Calculated properties

[r2SCAN+rVV10] WF6 adsorbed on 4H-SiC(0001), with one OH on each top Si atom, coverage 1.02 per nm², intact (remark: an idealized termination): surface distortion energy = 0.00 eV, adsorbate deformation energy = 0.00 eV, interaction term of the adsorption energy, with adsorbate and surface in their deformed geometries = -0.31 eV, nonlocal vdW term of the adsorption energy = -0.21 eV
[HSE] c-In2O3, gallium-for-indium substitution, charge +1, spin 1/2, on the In site with 6 O at a mean 2.18 Å, about C1 symmetry, nucleus: In with 6 O at 2.12 to 2.23 Å, 2.23 Å from the atom with the most spin (remark: the isotropic part lacks core polarization): A_iso(¹¹⁵In) = -171 MHz, ¹¹⁵In dipolar hyperfine coupling T (A∥ = A_iso + 2T) = -4.53 MHz